Simulation summary

- NaLi7B4O10 in P1, triclinic: r²SCAN (remark: doubtful: it includes the strain energy of another functional's geometry) Na4B2O5–Li4B2O5 mixing energy (C2/c endmembers as reference) 13.29 meV atom⁻¹